Calculated properties

PBE predicts that fluorite-type LuH2 [Fm-3m] has a bulk modulus of 92 GPa.
LDA predicts that WO₂Cl [P4/mmm, #123] has a volume of 16.7 Å³/atom.
PBEsol gives MgZn₃O₄ [P3m1, #156] a lowest optical phonon at the zone centre (negative if imaginary) of 67.08 cm⁻¹.
MACE-MPA-0 (machine-learned potential) gives SmNd [P6₃/mmc, #194] a lowest optical phonon at the zone centre (negative if imaginary) of 37.86 cm⁻¹.